Simulation summary

SiCl4 adsorbed on GaN(0001), with three F for every four top Ga atoms (coverage 0.95 per nm², reacted: split into SiCl3 (on F) and Cl (on Ga), 1 Si-Cl bond opened) was studied in RPBE-D3//r2SCAN+rVV10 (remark: not checked against measurements; the slab has an unscreened polarization field; other products may be lower), where its reactive adsorption energy relative to the gas-phase molecule (negative = exothermic) equals -1.28 eV.

Hf(NEtMe)4 adsorbed on hydroxylated bixbyite Y2O3(111), with 3.1 bridging OH per nm² (coverage 0.52 per nm², reacted: HfC12H33N4 (with H from the surface, on O and Y)) was studied in ωB97M-V//r2SCAN+rVV10 (remark: not checked against measurements; other products may be lower), where its reactive adsorption energy relative to the gas-phase molecule (negative = exothermic) equals -2.49 eV.

Within rev-vdW-DF2//r2SCAN+rVV10, Zr(NMe2)4 adsorbed on α-cristobalite SiO2(101) with 4.9 single silanols per nm² (coverage 0.61 per nm², reacted: ZrC8H26N4 (with H2 from the surface, on O)) (remark: the same calculation in r2SCAN+rVV10 missed its lab check; other products may be lower) is found to have a reactive adsorption energy relative to the gas-phase molecule (negative = exothermic) of -2.57 eV.

EtCOOH adsorbed on Si(100)-(2×1), with one OH and one H on each dimer, and every OH on the same side of the row (coverage 0.85 per nm², reacted: 1 of its O on 1 Si, 1 of its C on 1 Si, inserted into a surface bond, and in the surface 1 Si-Si bond opened) was studied in ωB97M-V//r2SCAN+rVV10 (remark: not checked against measurements; other products may be lower), where its reactive adsorption energy relative to the gas-phase molecule (negative = exothermic) equals -1.14 eV.

F2 adsorbed on the clean m-HfO2(-111) surface (coverage 0.76 per nm², reacted: split into 2 × F (on Hf), 1 F-F bond opened) was studied in rev-vdW-DF2//r2SCAN+rVV10 (remark: not checked against measurements), where its reactive adsorption energy relative to the gas-phase molecule (negative = exothermic) equals -3.62 eV.

HBr on the AlN(0001) surface with 3/4 ML NH2 and 1/4 ML NH3 on the top Al atoms (coverage 1.00 per nm², reacted: split into Br (unbound) and H (on N), 1 Br-H bond opened) was studied in ωB97M-V//r2SCAN+rVV10 (remark: not checked against measurements; the slab has an unscreened polarization field; other products may be lower), where its reactive adsorption energy relative to the gas-phase molecule (negative = exothermic) equals -1.25 eV.

Within r2SCAN+rVV10, SiH2I2 on unpassivated, bare W(110) (coverage 0.88 per nm², reacted: split into SiH2 (on W) and 2 × I (on W), 2 I-Si bonds opened) (remark: this method missed its lab check; other products may be lower) is found to have a reactive adsorption energy relative to the gas-phase molecule (negative = exothermic) of -6.22 eV.

Within vdW-DF2, hexafluoroacetylacetone (enol) adsorbed on Mo(110), with half a layer of O in threefold hollows (2×1) (coverage 0.89 per nm², reacted: split into C5HO2F6 (on Mo) and H (on O), 1 O-H bond opened) (remark: not checked against measurements; other products may be lower) is found to have a reactive adsorption energy relative to the gas-phase molecule (negative = exothermic) of -1.27 eV.

Cr(CO)6 adsorbed on bare NiAl(110) (coverage 1.08 per nm², reacted: split into CrC5O5 (on Al and Ni) and CO (on Ni), 1 Cr-C and 1 C-O bonds opened and 1 Cr-O bond formed) was studied in r2SCAN+rVV10 (remark: this method missed its lab check; other products may be lower), where its reactive adsorption energy relative to the gas-phase molecule (negative = exothermic) equals -1.89 eV.

Si(nPr)Cl3 adsorbed on bare monoclinic WO3(001) (coverage 0.92 per nm², reacted: split into SiC3H7Cl2 (on O and W) and Cl (on W), 1 Si-Cl bond opened) was studied in HSE06-D3//r2SCAN+rVV10 (remark: not checked against measurements; other products may be lower), where its reactive adsorption energy relative to the gas-phase molecule (negative = exothermic) equals -1.10 eV.

Within RPBE-D3//r2SCAN+rVV10, AlMe3 adsorbed on GaAs(110), with one OH on each top Ga and one H on each top As (coverage 0.74 per nm², reacted: split into AlC2H7O (with OH from the surface, unbound) and CH3 (on Ga), 1 Al-C bond opened) (remark: not checked against measurements; counts from the monomer, though the vapour can be largely dimers; the surface is metastable, as it has a lower form; other products may be lower) is found to have a reactive adsorption energy relative to the gas-phase molecule (negative = exothermic) of -1.87 eV.

SiHMe3 adsorbed on bare Ti(0001) (coverage 0.84 per nm², reacted: split into SiC3H9 (on Ti) and H (on Ti), 1 Si-H bond opened) was studied in rev-vdW-DF2 (remark: the same calculation in r2SCAN+rVV10 missed its lab check; the program warned about an electronic state; other products may be lower), where its reactive adsorption energy relative to the gas-phase molecule (negative = exothermic) equals -2.31 eV.